{"formula": "Mg→Al substitution (Mg in place of Al) at the Σ3 (111)[1-10] symmetric tilt GB in CsCl-structure RhAl", "case": "site of lowest segregation energy, one solute atom per 0.61 nm²", "xc": "r2SCAN meta-GGA", "shortest Mg-Rh distance from the solute [Å]": 2.61, "shortest Mg-Al distance from the solute [Å]": 2.85, "Voronoi volume of the Mg solute [Å³]": 13.8}